Calculated properties

formula, theory, freezeout temperature [K]
"GaAs (dopant: Ge, doping level: 1×10¹³/cm³, strain: +0.45%)", "effective-mass theory with HSE06 parameters and dopant level, in ionisation statistics", 35.4